Computed values

Q: What does DFT-HSE06 give for the Zn–C complex (Zn_Si–C_Si) in elemental silicon (Si) (charge 0, spin 1, about C3v symmetry, nucleus: Si with 4 Si at 2.36 Å, 5.95 Å from the atom with the most spin, mean of 6 alike)?
A: The Voronoi spin population of the atom is 0.015 electrons, the net s-electron spin within the atom's projector augmented-wave sphere is 0.001 electrons, the spin-up minus spin-down p occupation in the atom's PAW sphere is 0.006 electrons and the integrated d spin density inside the atomic PAW sphere is 0.001 electrons.

Task: estimate the r²SCAN on HSE06 geometries result for the C–C complex (C_i–C_i) in 4H-carborundum (4H polytype, charge +1, spin 1/2, about Cs symmetry, nucleus: C with 1 C at 1.39 Å and 3 Si at 1.88 to 1.89 Å, 1.39 Å from the atom with the most spin).
Answer: Voronoi spin population of the atom 0.095 electrons

Task: estimate the DD-PBE0 on HSE06 geometries result for a P monovacancy in indium monophosphide (InP) (charge 0, spin 1/2, about D2d symmetry, nucleus: In with 4 P at 2.56 to 2.57 Å, 4.33 Å from the atom with the most spin, mean of 8 alike) (remark: this charge is never the stable one; a mean over unlike nuclei or directions).
Answer: Voronoi spin population of the atom 0.009 electrons

Task: estimate the PBEsol on HSE06 geometries result for the vacancy–La complex (V_O–La_Hf) in monoclinic hafnium(IV) oxide [P2_1/c] (charge 0, spin 1/2, on the O site with 3 Hf at a mean 2.08 Å, about C1 symmetry, nucleus: La with 7 O at 2.23 to 3.13 Å, part of the defect, 3.74 Å from the atom with the most spin).
Answer: Voronoi spin population of the atom 0.198 electrons

Task: estimate the DFT-HSE06 result for Fe at the Si position in β-trisilicon tetranitride (charge -2, spin 2, about Cs symmetry, nucleus: Si with 4 N at 1.65 to 1.76 Å, 3.02 Å from the atom with the most spin, mean of 2 alike).
Answer: Voronoi spin population of the atom 0.007 electrons, net s-electron spin within the atom's projector augmented-wave sphere 0.001 electrons, spin-up minus spin-down p occupation in the atom's PAW sphere 0.003 electrons and integrated d spin density inside the atomic PAW sphere 0.003 electrons

Q: What does r²SCAN on HSE06 geometries give for the Ge–C complex (Ge_Si–C_O) in low quartz (silicon(IV) oxide) (charge 0, spin 1, about C1 symmetry, nucleus: Si with 3 O at 1.60 to 1.62 Å and 1 C at 1.79 Å, 1.79 Å from the atom with the most spin)?
A: The Voronoi spin population of the atom is 0.034 electrons.

Task: estimate the DFT-HSE06 result for the B interstitial in zinc-blende SiGe [F-43m] (an ordered alloy, charge 0, spin 1/2, about Cs symmetry, nucleus: Ge with 4 Si at 2.41 to 2.47 Å, 3.47 Å from the atom with the most spin) (remark: this charge is never the stable one).
Answer: Voronoi spin population of the atom 0.026 electrons, net s-electron spin within the atom's projector augmented-wave sphere 0.006 electrons, spin-up minus spin-down p occupation in the atom's PAW sphere -0.005 electrons and integrated d spin density inside the atomic PAW sphere 0.005 electrons

Q: What does r²SCAN on HSE06 geometries give for Cr at the Ga position in indium gallium zinc oxide (InGaZnO4) [P2/m] (Ga and Zn ordered in rows, charge +2, spin 1/2, about Cs symmetry, nucleus: In with 6 O at 2.13 to 2.27 Å, 3.61 Å from the atom with the most spin, mean of 2 alike)?
A: The Voronoi spin population of the atom is 0.003 electrons.